Calculated properties

Calculations on Li₂TaNbO₆ in Fm-3m with WC yield an electron effective mass of 0.38 mₑ.
Calculations on MgO in P4₂/mnm (-2% axial strain in the [001] direction) with DFT (PBEsol) yield an electron effective mass of 0.35 mₑ.
Calculations on MgZn4O5 in Cm (-2.4% biaxial strain in the (100) plane) with DFT-LDA (remark: doubtful: the differences between the cells may be largely numerical noise or rounding) yield an electron effective mass of 0.19 mₑ.
Calculations on BaCu₂O₂ in I4₁/amd (-1.5% equibiaxial strain in (100)) with LDA+U yield an electron effective mass of 0.34 mₑ.
With r2SCAN meta-GGA, we obtain for Mg₃HgS₂Se₂ in Cm an electron effective mass of 0.19 mₑ.
Calculations on Y₂GeSiO₇ in Cm with BLYP+U yield an electron effective mass of 0.50 mₑ.
Calculations on In₂GaAl₂P₅ in R3m (-0.5% equibiaxial strain in (10-10)) with DFT (PBEsol) yield an electron effective mass of 0.14 mₑ.
Calculations on a freestanding sheet of ZrMo₂O₈ (isotropic in-plane strain of +1%) with DFT (PBE) yield an electron effective mass of 0.66 mₑ.